{"formula": "pseudobrookite Sc2TiO5", "case": "n-type carriers", "xc": "r2SCAN with spin–orbit coupling", "S (600 K, doping 1e+18 cm⁻³) [uV/K]": -824, "S (600 K, doping 1e+19 cm⁻³) [uV/K]": -626, "S (600 K, doping 1e+20 cm⁻³) [uV/K]": -427, "S (600 K, doping 1e+21 cm⁻³) [uV/K]": -230}
{"formula": "SrTi4(PO4)6", "sg": "R-3", "xc": "r2SCAN", "pressure shift rate of the highest-frequency vibrational mode [cm-1/GPa]": 4.3, "Grüneisen parameter of the highest-frequency mode": 0.22, "minimum mode Grüneisen parameter for frequencies at or above 50 cm-1": -2.2, "bulk modulus B [GPa]": 63}